At the PBEsol ΔSCF on r2SCAN+rVV10 geometries level, a C atom (in C10H26HfN3; bonded to 3 H and C; one of 5 alike) of the adsorbed product of the step O-Hf(NEt2)3* → O-Hf(NHEt)(NEt2)2* + CH2=CH2 (earlier: Hf(NEt2)4 binds at O-H and loses NEt2 as HNEt2) on α-cristobalite SiO2(101) slab with single (Q3) silanols at a coverage of 4.9 nm⁻² (surface coverage 0.61 nm⁻²) (remark: not checked against measurements; the product may have lower forms) shows a core-level C 1s binding-energy shift (relative to C bonded to 3 H and C in gaseous Hf(NEt2)4) of -0.09 eV.